Zr5S2 (C2/c, #15), (1 1 -1) surface
functional: r²SCAN+rVV10
surface energy per unit area: 1.7 J m-2

Ni2C6P2O9 (P-43m, #215), (1 1 0) surface, no spin
functional: r²SCAN+rVV10
surface energy per unit area: 0.1 J m-2

Ba2ScPaO6 (Fm-3m), (111) surface
functional: r²SCAN
surface energy per unit area: 1.5 J m-2

Na4CuO3 (Cc), (310) surface
functional: r²SCAN
remark: may be polar
surface energy per unit area: 0.6 J m-2

PtNa2H2F8 (C2/m, #12), (1 0 0) surface
functional: r²SCAN
surface energy per unit area: 0.2 J m-2

ordered Ba0.5Sr0.5TiO3 (P4/mmm, #123), (1 0 0) surface
functional: r²SCAN+rVV10
surface energy per unit area: 1.4 J m-2

Pd12Y4P (Im-3m, #229), (2 1 1) surface
functional: r²SCAN
surface energy per unit area: 1.6 J m-2

NbRbOI4 (C2, #5), (3 1 0) surface
functional: r²SCAN
surface energy per unit area: 0.1 J m-2